DFT results

Compound, Symmetry, Case, Theory, Result
La2Cu5As5, I4/mmm, -, "the learned potential PET-MAD, at its own relaxed structure and not DFT's", "volume in a learned potential, at its own relaxed structure 18.20 Å³ per atom; formation energy in a learned potential, at its own relaxed structures -0.612 eV per atom; energy above rivals in a learned potential, at its own relaxed structures 47 meV per atom"
lutetium monosilicide (LuSi), Pnma, (001) face, PBE, surface energy 1.37 J/m2
BGGSe (BaGa2GeSe6), P1, -, r²SCAN+rVV10, volume 26.5 Å³/atom
LaSiI, P-3m1, -, vdW-DF3-opt2, formation energy -1.15 eV/atom